DFT results

MoCr4Ga (space group No. 216)
functional: PET-OMat-S (machine-learned potential)
lowest Γ-point phonon frequency excluding acoustic modes (imaginary reported as negative): 167.8 cm^-1

AgSbGa2S5, sheet, -1% biaxial strain in its plane
functional: r2SCAN
calculated bandgap: 0.00 eV